Task: estimate the r2SCAN result for Pm6TcO12 [R-3].
Answer: nearest neighbours (Tc–O) 1.94 Å and nearest neighbours (Pm–O) 2.27 Å

Task: estimate the r2SCAN result for Hf2SnC [R-3m].
Answer: formation energy -0.77 eV/atom

Task: estimate the HSE06 result for Mn1 O3 Se1 [P2₁/c].
Answer: calculated band gap 4.32 eV

Task: estimate the r2SCAN result for Co6 Sn6 Y1 [P6/mmm].
Answer: mean Bader charge (Y) 1.55 e, mean Bader charge (Co) -0.20 e and mean Bader charge (Sn) -0.06 e